DFT results

With LAK on r2SCAN geometries, we obtain for an In atom (bonded to 5 O at 2.05 to 2.22 Å) in amorphous InGaZnO4 quenched at 3 K/ps (no defects, quench #7) (remark: such values missed their lab check, which had only other elements; a learned potential made the glass) a ¹¹⁵In NMR quadrupolar coupling parameter C_Q of 103 MHz.